Task: estimate the r²SCAN-D4/SMD//B3LYP-D4 result for the HF-assisted hydrolysis of the Si–Si bond in the silicon cluster model Si(SiH3)F2-SiH3 in aqueous solution (3 additional explicit H₂O, etchant at 1 mol L⁻¹, associative reaction path) (remark: this method missed its lab check).
Answer: ΔG of the product complex vs. separated reactants (25 °C) -91.2 kJ mol⁻¹

Task: estimate the PBE0-D3(BJ)/SMD//B3LYP-D4 result for aqueous Si-Sn scission with HF2⁻ as the etching species (SiH3-SnH3 cluster for SiGeSn) (3 additional explicit H₂O, etchant at 1 mol L⁻¹, associative reaction path) (remark: this method missed its lab check).
Answer: ΔG of the product complex vs. separated reactants (25 °C) -30.7 kJ mol⁻¹

Task: estimate the LC-ωPBE-D3(BJ)/SMD//B3LYP-D4 result for the aqueous oxidation of the Si-Si bond of SiH2-SiH2 in the ring SiH2(SiH2)3 (a cluster model of amorphous silicon) by HO2⁻ (multistep oxidation in 1 M etchant with 3 extra explicit solvent waters) (remark: this method missed its lab check).
Answer: ΔG of the product complex vs. separated reactants (25 °C) -533.6 kJ mol⁻¹

Q: What does ωB97M-V/SMD//B3LYP-D4 give for the aqueous etch step in which acetic acid breaks the Ta-O bond of the Ta2O5 model cluster TaO(OH)2-OTaO(OH)2 (3 additional explicit water molecules, 1 M etchant, pathway in which the metal first binds the incoming group) (remark: this method missed its lab check; includes the metal's uptake of water; the metal may hold too few waters; forms with a further bridge, which can be much lower, were left out)?
A: The ΔG of the product complex vs. separated reactants (25 °C) is -56.8 kJ mol⁻¹.

Q: What does ωB97M-V/SMD//B3LYP-D4 give for aqueous Si-O scission with HF2⁻ as the etching species (SiF3-OSi(OH)F2 cluster for SiO2) (3 additional explicit H₂O, etchant at 1 mol L⁻¹, associative reaction path) (remark: this method missed its lab check)?
A: The ΔG of the product complex vs. separated reactants (25 °C) is -67.0 kJ mol⁻¹.

Q: What does ωB97M-V/C-PCM//B3LYP-D4 give for Ge–Si scission by HF2⁻(aq) in SiGe underneath its native oxide (cluster model: Ge(OSiH3)3-SiH3) (3 additional explicit H₂O, etchant at 1 mol L⁻¹, associative reaction path) (remark: this method missed its lab check)?
A: The ΔG of the product complex vs. separated reactants (25 °C) is -25.4 kJ mol⁻¹.

Q: What does PBE0-D3(BJ)/SMD//B3LYP-D4 give for the Si–N bond-breaking reaction between HF2⁻ and a cluster mimicking silicon nitride (Si(OH)3-N(SiH3)2) under aqueous conditions (3 additional explicit H₂O, etchant at 1 mol L⁻¹, associative reaction path) (remark: this method missed its lab check)?
A: The ΔG of the product complex vs. separated reactants (25 °C) is -27.1 kJ mol⁻¹.

Task: estimate the ωB97M-V/SMD//B3LYP-D4 result for the aqueous cleavage of the Si-O bond of SiF3-OSi(OH)2F (a cluster model of SiO2) by HF with H3O⁺ (3 further explicit waters, etchant at 1 mol/L, its parts already together, associative path) (remark: this method missed its lab check).
Answer: ΔG of the product complex vs. separated reactants (25 °C) 29.9 kJ mol⁻¹

Q: What does LC-ωPBE-D3(BJ)/SMD//B3LYP-D4 give for the reaction of Si(NHSiH3)2F-NHSiH3 (SiN cluster model) with liquid water to break the Si-N bond (associative route in pure H₂O, 3 explicit waters in addition to the reactants) (remark: this method missed its lab check)?
A: The ΔG of the product complex vs. separated reactants (25 °C) is -21.1 kJ mol⁻¹.

Q: What does LC-ωPBE-D3(BJ)/SMD//B3LYP-D4 give for the Si–N bond-breaking reaction between OH⁻ and a cluster mimicking silicon nitride (Si(NH2)F2-NH2) under aqueous conditions (3 additional explicit H₂O, etchant at 1 mol L⁻¹, associative reaction path) (remark: this method missed its lab check)?
A: The ΔG of the product complex vs. separated reactants (25 °C) is -73.1 kJ mol⁻¹.

Q: What does DLPNO-CCSD(T)/CBS//B3LYP-D4 plus ωB97M-V/SMD solvation give for Si–Si bond scission in SiH3-SiH3 (Si cluster model) by aqueous OH⁻ (3 additional explicit H₂O, etchant at 1 mol L⁻¹, associative reaction path) (remark: this method missed its lab check)?
A: The ΔG of the product complex vs. separated reactants (25 °C) is -70.7 kJ mol⁻¹.

Q: What does PBE0-D3(BJ)/SMD//B3LYP-D4 give for neutral hydrolysis of the Si–O bond in the Al silicate model cluster Si(OH)3-OAl(OH)2(H2O) in water (associative route in pure H₂O, 3 explicit waters in addition to the reactants) (remark: this method missed its lab check; includes the metal's uptake of water; the metal may hold too few waters; forms with a further bridge, which can be much lower, were left out)?
A: The ΔG of the product complex vs. separated reactants (25 °C) is 0.6 kJ mol⁻¹.